Compound  Space group  System  Method  Remark  Result
cubic ordered Mg₀.₇₅Cd₀.₂₅Te  P-43m  substitutional copper on the magnesium site (CuMg), an ordered alloy  r2SCAN+rVV10  -  Bader charge on Cu for defect charge state q = +1 0.35 e; Bader charge on Cu for defect charge state q = 0 0.35 e; Bader charge on Cu for defect charge state q = -1 0.24 e
stibnite Sb2S3  Pnma  interstitial Cu  r2SCAN+rVV10  -  Bader charge on Cu for defect charge state q = +3 0.61 e; Bader charge on Cu for defect charge state q = +1 0.48 e; Bader charge on Cu for defect charge state q = -1 0.43 e; Bader charge on Cu for defect charge state q = -3 0.43 e
tetragonal ordered AlSb₀.₅As₀.₅  P-4m2  substitutional copper on the aluminum site (CuAl), an ordered alloy  r2SCAN+rVV10  this charge state isn't settled  Bader charge on Cu for defect charge state q = 0 0.14 e
ZrSiO4  I41/amd  Cu on Si's site  r2SCAN  -  Bader charge on Cu for defect charge state q = 0 1.49 e; Bader charge on Cu for defect charge state q = -1 1.42 e; Bader charge on Cu for defect charge state q = -2 1.21 e; Bader charge on Cu for defect charge state q = -3 0.83 e